With optB88-vdW//rev-vdW-DF2, we obtain for the reaction Rh(cod)(Cp)* → Rh(cod)* + (Cp)* on Rh(111) precovered with 7.6 CO per nm² (1.57 nm² cell, cod: 1,5-cyclooctadiene) (remark: the same calculation in rev-vdW-DF2 missed its lab check on clean surfaces' barriers; the path may rise further; only an estimate, as no saddle converged) an activation barrier from the adsorbed reactant of 0.35 eV.

Calculations on the reaction Ir(C2H4)2(Cp)* → Ir(C2H4)2* + (Cp)* on Ir(211) precovered with 5.5 H per nm² (surface cell area 1.82 nm²) with rev-vdW-DF2 (remark: this method missed its lab check on clean surfaces' barriers; an adsorbate's ring lies on the surface, and has nearly left its metal; the barrier may be far too high, as the path may not begin at the reactant's lowest pose) yield an activation barrier from the adsorbed reactant of 1.32 eV.